Computed values

[r²SCAN on HSE06 geometries] GaN, V_N-In_Ga associate, charge 0, spin 1/2, about Cs symmetry, nucleus: N with 4 Ga at 1.93 to 1.96 Å, 3.85 Å from the atom with the most spin, mean of 2 alike: quadrupole coupling eQVzz/h of ¹⁴N = 0.41 MHz, net spin on the atom (in its Voronoi cell) = 0.023 electrons
[HSE06 on r²SCAN geometries] amorphous ternary oxide containing indium and gallium in a mole ratio of 1 to 5, Ga atom (bonded to 4 O; to 5 O without the defect; 2.36 Å from the defect) at an O vacancy (charge +2; the missing O was bonded to 1 In and 2 Ga; nearest metals Ga at 2.4 Å, Ga at 2.6 Å, In at 2.6 Å, In at 3.0 Å and Ga at 3.1 Å) (remark: such values missed their lab check; a learned potential made the glass; includes a lasting rearrangement of the glass): quadrupole coupling C_Q of ⁷¹Ga = -12.4 MHz
[r²SCAN+rVV10//rev-vdW-DF2] reaction Ru(hfac)2(CO)2* → Ru(CF3C(O)CC(CF3)O)(hfac)(CO)2* + H* on Ru(0001) precovered with 23.9 B per nm², 1.59 nm² cell, hfac: hexafluoroacetylacetonate (remark: the same calculation in rev-vdW-DF2 missed its lab check on clean surfaces' barriers; the barrier may be too high, as the path starts above the reactants' lowest state; the search may have missed a lower arrangement of the layer): activation barrier from the adsorbed reactant = 1.37 eV, energy of the transition state relative to the gas-phase reactant = 0.01 eV
[r²SCAN] hexagonal BN, O_N-O_N associate, at the measured lattice, charge -1, C1 symmetry, atom: the defect's O with the longer distance to its nearest B, with 2 B as neighbours: on-site force constant (stiffest axis, with all other atoms held) = 34.2 eV/Å², on-site force constant (middle axis, with all other atoms held) = 26.8 eV/Å², on-site force constant (softest axis, with all other atoms held) = 8.70 eV/Å²
[optB88-vdW//rev-vdW-DF2] the reaction Sc(N(CH3)2)3* → Sc(CH3NCH2)(N(CH3)2)2* + H* on Al/Sc-terminated Al3Sc(111) precovered with 15.3 Al per nm², 2.03 nm² cell (remark: the same calculation in rev-vdW-DF2 missed its lab check on clean surfaces' barriers; the surface itself rearranges; an adsorbed state may be short-lived; the barrier may be far too high, as the path may not begin at the reactant's lowest pose; only an estimate, as no saddle converged): activation barrier from the adsorbed reactant = 1.32 eV
[r²SCAN+rVV10] (101)-oriented α-cristobalite SiO₂ with a single-silanol surface concentration of 4.9 × 10¹⁴ cm⁻², Al atom (bonded to 3 N, and to O of the surface) of intact adsorbed Al(NEt2)3, θ = 0.61 nm⁻² (remark: at best metastable, as a reacted form is lower): shortest bond length Al-N = 1.82 Å, longest bond length Al-N = 1.86 Å, bond length Al-O (to the surface) = 1.97 Å, height above the adsorbate-free surface's top heavy atom = 1.8 Å
[r²SCAN] ZnO, N_O-In_Zn associate, charge 0, C3v symmetry, local vibrational mode: the highest of 2, mainly a stretch of In-N (remark: its lab check passed, but had no case like this): isotope shift of the harmonic wavenumber (¹⁵N in place of ¹⁴N at the defect's N) = -18.8 cm-1
[RPBE//rev-vdW-DF2] reaction Ni(tmeda)* → Ni(CH3N(CH3)CH2CHN(CH3)CH3)* + H* on Al-terminated NiAl(100), tmeda: tetramethylethylenediamine (remark: this method puts whole depositions too far uphill): reaction energy (each species adsorbed separately) = -0.30 eV
[HSE06 (partly with r²SCAN force constants) + T-matrix and Boltzmann transport] 3C-SiC (F-43m), Cr_C defect, charge state +2, 2 unpaired electrons, off-site Cr resembling a vacancy-interstitial pair, free-carrier scattering neglected, defect concentration 1 × 10²⁰ cm⁻³, 300 K, RTA (remark: the same calculation in r2SCAN missed its lab check on dopants that give free carriers; the defect's scattering is probably a little low; leaves out scattering by the defect's spin or reorientation; may not be converged in the phonon mesh; from a small supercell, whose images affect the defect strongly; the force constants are rough): phonon frequency (below which 50% of the heat is carried) = 1.9 THz, phonon mean free path (below which 50% of the heat is carried) = 3300 nm
[r²SCAN] amorphous In-Ga-Zn oxide (In:Ga:Zn = 1:3:6), O atom (of a hydroxyl; neighbours Zn at 2.01 Å (which has 5 O), Ga at 2.06 Å (6 O); H at 0.967 Å; 0.97 Å from the defect) at interstitial H (charge -1; as a hydroxyl; nearest metals Zn at 2.5 Å, Ga at 2.5 Å, Zn at 2.5 Å, Ga at 2.7 Å and Zn at 3.0 Å) (remark: such values missed their lab check; a learned potential made the glass; metals trap two of the electrons, and in HSE06 such forms are almost never as stable as charge +1; includes a lasting rearrangement of the glass): quadrupole coupling C_Q of ¹⁷O = -6.82 MHz, field-gradient asymmetry η = 0.81
[PBEsol ΔSCF on r²SCAN+rVV10 geometries] bare Cu(100) slab, N atom (in C6H18N3Sn; bonded to 2 C and Sn, and to Cu of the surface) of reacted Sn(NMe2)4 (split into C6H18N3Sn (on Cu) and C2H6N (on Cu)), θ = 0.99 nm⁻² (remark: not checked against measurements; other products may be lower): core-level N 1s binding-energy shift (relative to N bonded to 2 C and Sn in gaseous Sn(NMe2)4, after adding the adsorbate-free surface's work function) = -0.67 eV
[rev-vdW-DF2] 4-layer stack of MoSi2N4 in AbBcBbA BcCaCcB CaAbAaC BcCaCcB stacking, stacking order: bottom → top, anions: uppercase (remark: not checked against measurements): valence band maximum relative to the vacuum above = -5.429 eV, conduction band minimum relative to the vacuum above = -3.968 eV